First-principles data

| formula | symmetry | system | theory | remark | result |
|---|---|---|---|---|---|
| gaseous Ir(OAc)2⁺ | - | triplet, cation of: bis(acetato)iridium | PBE0-D3(BJ)//ωB97X-D3(BJ) | the singlet is spin-contaminated, so the true gap is probably about twice this | ΔE_elec(singlet − triplet) 0.25 eV |
| amorphous In-Ga-Zn-O (In:Ga:Zn = 1:3:6) | - | O atom (neighbours Zn at 1.93 Å (which has 4 O), Zn at 2.03 Å (4 O), In at 2.17 Å (5 O), In at 2.29 Å (4 O); 2.9 Å from the defect) at an O vacancy (charge +1; the missing O was bonded to 1 In and 2 Zn; nearest metals In at 2.0 Å, Zn at 2.5 Å, Zn at 2.9 Å, Zn at 2.9 Å and Zn at 3.0 Å) | HSE06 on r2SCAN geometries | not checked against measurements; a learned potential made the glass; it may ionize in a larger cell; this form is never the stable one in HSE06 | ¹⁷O isotropic hyperfine coupling constant -86.2 MHz; smallest-magnitude ¹⁷O A-tensor principal component -79.2 MHz; ¹⁷O HFC tensor principal value of intermediate magnitude -79.5 MHz; largest-magnitude principal component of the oxygen-17 hyperfine interaction -99.7 MHz |
| interstitial O2 in a-InGaZnO with In:Ga:Zn = 3:2:1 | - | at a site next to a void, relaxing in charge state 0 to triplet O2 with one O–In bond of 2.63 Å and the other O not bonded to any metal | HSE06 (relaxed in HSE06) | a learned potential made the glass; not checked against measurements, and a related check on crystals missed; one site in one model | effective U parameter (correlation energy) 0.85 eV |
| neutral Rh atom interacting with a neutral Pd atom in vacuum | - | ΔE = E_pair − ΣE_atom, lowest electronic state identified | scalar-relativistic LDA | not checked against measurements | pair interaction energy at an interatomic distance of 0.35 Å 8216.9 eV; pair interaction energy at an interatomic distance of 0.4 Å 5623.7 eV; pair interaction energy at an interatomic distance of 0.45 Å 4005.4 eV; pair interaction energy at an interatomic distance of 0.5 Å 2950.9 eV; pair interaction energy at an interatomic distance of 0.6 Å 1680.8 eV; pair interaction energy at an interatomic distance of 0.7 Å 967.8 eV |
| the gas-phase dissociation CoCl2(py) → CoCl2 + pyridine | - | py: pyridine | r2SCAN-D4//ωB97X-D3(BJ) | not checked against measurements | energy required to break the bond at T = 0 K 1.33 eV |
| MgO | Fm-3m | Hf on Mg's site, charge +2, atom: O with 1 Hf at 2.08 Å and 5 Mg at 2.17 Å, 2.1 Å from the defect | r2SCAN ΔSCF | such values missed their lab check | O 1s binding energy shift with respect to the pristine bulk 1.54 eV; O 1s initial-state CLS vs. defect-free bulk 1.84 eV; final-state contribution to the O 1s core-level shift relative to the perfect crystal -0.30 eV |
| As2 Se3 | #12 | Hf dopant on an As site, 4i lattice site, nearest-neighbour shell of 6 Se atoms, mean separation 2.68 Å | r2SCAN+rVV10 | - | nearest-neighbour Hf–Se distance, charge state +1 2.61 Å; hafnium displacement from the lattice site in the +1 charge state 0.12 Å; nearest-neighbour Hf–Se distance, charge state -1 2.57 Å; hafnium displacement from the lattice site in the -1 charge state 0.12 Å |
| Ir(cyclo-CH2CHCHCHCHCH)* → Ir* + cyclo-CH2CHCHCHCHCH* on Ir(211) | - | - | rev-vdW-DF2 | this method missed its lab check; a lower path, on which other bonds change too, may exist | E_TS − E_IS, with the adsorbed reactant as initial state 0.89 eV |